{"compound": "Pd segregant at the coincidence interface between Rh(111) and β-Si₃N₄(0001)", "system": "substitutional on Rh (1.1 Å from the interface plane, one solute per 1.56 nm²), 25:3 commensurate cells, misorientation 30°, Si₃N₄ strains 2% and 2%", "method": "r2SCAN meta-GGA", "remark": "not checked against measurements; an idealized interface, with no sites tried inside the Si3N4", "E_seg relative to a substitutional site in bulk Rh (negative if bound) [eV]": -0.38}